formula	case	functional	remark	result
the aqueous oxidation of the Si-H bond of SiH(SiH3)2-H (a cluster model of silicon) by H2SO5	3 further explicit waters, etchant at 1 mol/L, its parts already together, one-step oxidation	ωB97M-V/SMD//B3LYP-D4	this method missed its lab check; B3LYP-D4 and ωB97M-V disagree, so the saddle may be misplaced; probably too high, as this functional overestimates saddles with a long O-O bond	gas-phase electronic contribution to the activation free energy at 25 °C 104.3 kJ/mol; implicit solvation term in ΔG‡ (25 °C) -2.5 kJ/mol; zero-point energy contribution to the Gibbs free energy of activation at 25 °C -4.8 kJ/mol; ΔH_therm contribution to ΔG‡(25 °C) 2.8 kJ/mol; entropy term (-TΔS) of the free energy barrier at 25 °C 45.1 kJ/mol
Cu (111), bare	reaction [Cl]* + Hf(NMe2)4 → NMe2* + [Cl]Hf(NMe2)3 (Hf(NMe2)4 = tetrakis(dimethylamido)hafnium) at a full inhibitor layer of trichloro(propyl)silane (bound by Si(nPr)Cl3 → SiC3H7Cl2* + Cl*; 2.0 per nm²), A = 1.48 nm², P = 10 Pa	transition-state theory on rev-vdW-DF2//r2SCAN+rVV10	not checked against measurements; from a constrained structure, not a true saddle; the separated products may be too high; with estimated vibrations	log10 of the net turnover frequency in s⁻¹ at 150 °C, neglecting competing reactions -12.0; log10 of the net turnover frequency in s⁻¹ at 250 °C, neglecting competing reactions -10.8; log10 of the net turnover frequency in s⁻¹ at 350 °C, neglecting competing reactions -9.9